Computed values

We ran PET-MAD corrected by r2SCAN on orthorhombic NiGe (Pnma) (temperature: 1100) and found that its maximum minus minimum axial CTE (300–1100 K, MD with a DFT-corrected MLIP) is 16.3 ppm/K.